First-principles data

According to DFT-r2SCAN, the recoil ejection of F from the surface of initially bare diamond(100), with symmetric dimers (2×1), then modified (added F: 15.8 per nm²) (primary knock-on atom F in the topmost position, 1 F–C bond to the slab, directed along the normal toward vacuum, 1.01 nm² cell, 0 K) (remark: Bader's method divides the host's own bonds unreliably) has an avg. Bader charge (bonded C neighbors, pre-kick) of 0.63 e.